Simulation summary

[DD-PBE0 on HSE06 geometries] wurtzite AlN (P63mc), Ge on Al's site next to a vacancy of N, charge -3, spin 1/2, about Cs symmetry, nucleus: Al with 3 N at 1.91 to 1.92 Å and 1 Ge at 2.37 Å, 2.37 Å from the atom with the most spin: ²⁷Al CQ = -4.72 MHz, integrated spin magnetization in the atom's Voronoi volume = 0.029 electrons